Simulation summary

| Compound | Symmetry | Functional | Result |
|---|---|---|---|
| In4AsP3 | Amm2 | B3LYP | calculated band gap 0.92 eV |
| orthorhombic Mg3Zn2Ga3 | Cmcm | r2SCAN | volume 18.1 Å³ per atom |